Computed values

crystal; functional; Mg-Si distance to the leaving ligand in the reactant [Å]; total Wiberg-Mayer bond order to the leaving ligand; relaxed force constant of the bond that breaks [N/m]; Bader charge on the leaving ligand in the reactant [e]; electronic dissociation energy to unrelaxed fragments [kJ/mol]
gas-phase reaction Mg(SiH3)2 → Mg(SiH3) + SiH3; PBE0-D3(BJ); 2.580; 0.56; 95; -0.70; 247
the gas-phase reaction Mg(SiMe3)Cl → MgCl + SiMe3; PBE0-D3(BJ); 2.585; 0.70; 93; -0.59; 231